Calculated properties

## clean amorphous HfO2, surface Hf atom (bonded to 5 O, and to O of the adsorbate; 2.0 Å below the adsorbate-free surface's top heavy atom) beside intact adsorbed EtOH, adsorbed at a surface density of 0.84 × 10¹⁴ per cm²
HSE06 ΔSCF on r²SCAN+rVV10 geometries results
remark: its lab check passed, but had no case like this; one small patch, and a learned potential made the glass; its calibration, in a metal, may not carry over; at best metastable, as a reacted form is lower; less sure for a transition metal in a compound
Hf 4f7/2 binding energy (referenced to the vacuum level of the adsorbate-free surface, calibrated to one measured line): 21.89 eV